Crystal  Symmetry  Case  Theory  Remark  Result
NiSi2  Fm-3m  dissolved Ag, rich limits set by the pure elements or spontaneous vacancies, ignoring other compounds  PBEsol on r2SCAN geometries  not checked against measurements  equilibrium activation energy for diffusion by the interstitial mechanism, relative to its most stable site (Ni-rich limit) 5.20 eV; equilibrium activation energy for diffusion by the interstitial mechanism, relative to its most stable site (Si-rich limit) 4.53 eV
Ti  P63/mmc  dissolved Ir  r2SCAN  this method missed its lab check  equilibrium activation energy for diffusion by the interstitial mechanism, relative to its most stable site 1.80 eV
HfB2  P6/mmm  dissolved Ir, rich limits set by the pure elements or spontaneous vacancies, ignoring other compounds  optB86b-vdW on r2SCAN geometries  not checked against measurements; may not be converged with the cell's size; this route is in doubt  equilibrium activation energy for diffusion by the interstitial mechanism, relative to its most stable site (Hf-rich limit) 9.13 eV; equilibrium activation energy for diffusion by the interstitial mechanism, relative to its most stable site (B-rich limit) 10.07 eV
HfN  Fm-3m  dissolved Rh, rich limits set by the pure elements or spontaneous vacancies, ignoring other compounds  optB86b-vdW on r2SCAN geometries  not checked against measurements  equilibrium activation energy for diffusion by the interstitial mechanism, relative to its most stable site (Hf-rich limit) 6.37 eV; equilibrium activation energy for diffusion by the interstitial mechanism, relative to its most stable site (N-rich limit) 7.19 eV
Mo3Si  Pm-3n  dissolved Cd, rich limits set by the pure elements or spontaneous vacancies, ignoring other compounds  r2SCAN  not checked against measurements; this route is in doubt  equilibrium activation energy for diffusion by the interstitial mechanism, relative to its most stable site (Mo-rich limit) 9.02 eV; equilibrium activation energy for diffusion by the interstitial mechanism, relative to its most stable site (Si-rich limit) 7.70 eV
NbSi2  P6222  dissolved Sn, rich limits set by the pure elements or spontaneous vacancies, ignoring other compounds  r2SCAN  not checked against measurements  equilibrium activation energy for diffusion by the interstitial mechanism, relative to its most stable site (Nb-rich limit) 6.03 eV; equilibrium activation energy for diffusion by the interstitial mechanism, relative to its most stable site (Si-rich limit) 5.23 eV
Ni2Si  Pnma  dissolved Na, rich limits set by the pure elements or spontaneous vacancies, ignoring other compounds  PBEsol on r2SCAN geometries  not checked against measurements; the whole cell distorts, so it may depend on the cell's size; this route is in doubt  equilibrium activation energy for diffusion by the interstitial mechanism, relative to its most stable site (Ni-rich limit) 5.41 eV; equilibrium activation energy for diffusion by the interstitial mechanism, relative to its most stable site (Si-rich limit) 4.96 eV